r2SCAN meta-GGA predicts that the TaNiPd2(101) surface in I4/mmm (spin polarisation off) has an E_vac − E_F of 4.6 eV. r2SCAN meta-GGA gives the (310) surface of RhBe in Pm-3m an E_vac − E_F of 4.5 eV. r2SCAN meta-GGA gives the LuScO2(11-23) surface in R-3m an E_vac − E_F of 3.0 eV. r2SCAN meta-GGA predicts that the CuAgAl(102) surface in P2/m has an E_vac − E_F of 4.4 eV. r2SCAN meta-GGA gives the (105) surface of SmNi2As2 in I4/mmm (no spin) an E_vac − E_F of 3.5 eV. r2SCAN meta-GGA gives the Zr2Cu3(110) surface in I4/mmm an E_vac − E_F of 4.0 eV. r2SCAN meta-GGA gives the YZn(130) surface in Cmcm an E_vac − E_F of 3.6 eV. r²SCAN+rVV10 predicts that the Nb3W2Si3C(001) surface in C2/m has an E_vac − E_F of 3.7 eV. r2SCAN meta-GGA gives the (01-12) surface of TiRu4Ga5 in P-3m1 an E_vac − E_F of 4.5 eV. r2SCAN meta-GGA predicts that the KAu4In6(11-20) surface in P-6m2 has an E_vac − E_F of 3.9 eV. vdW-DF-cx gives the (0001) surface of Sc2TaS6 in R-3 an E_vac − E_F of 6.6 eV. DFT (PBEsol) predicts that the Al5GeP4(100) surface in I-4m2 has an E_vac − E_F of 4.8 eV.